[PET-OMat-S (machine-learned potential)] CoNi7 [I4/mmm]: shear modulus (Hill average) = 95.58 GPa, Young's modulus (Hill average) = 247.2 GPa, elastic constant C11 = 277.4 GPa, elastic constant C12 = 159.5 GPa, elastic constant C13 = 160.6 GPa, elastic constant C33 = 278.4 GPa
[PET-MAD-S 1.6 (machine-learned potential)] Hg3MgS4 [No. 160]: shear modulus (Hill average) = 13.78 GPa, Young's modulus (Hill average) = 38.15 GPa, elastic constant C11 = 78.02 GPa, elastic constant C12 = 46.21 GPa, elastic constant C13 = 40.48 GPa, elastic constant C33 = 84.80 GPa
[MACE-MPA-0 (machine-learned potential)] AlCuAgMn [No. 216]: shear modulus (Hill average) = 30.43 GPa, Young's modulus (Hill average) = 83.58 GPa, elastic constant C11 = 120.5 GPa, elastic constant C12 = 104.6 GPa, elastic constant C44 = 68.03 GPa, Poisson's ratio (Hill average) = 0.373
[PET-OMAD-S (machine-learned potential)] Pd5AgCu3 [No. 119]: shear modulus (Hill average) = 16.71 GPa, Young's modulus (Hill average) = 48.15 GPa, elastic constant C11 = 156.0 GPa, elastic constant C12 = 126.7 GPa, elastic constant C13 = 125.3 GPa, elastic constant C33 = 159.6 GPa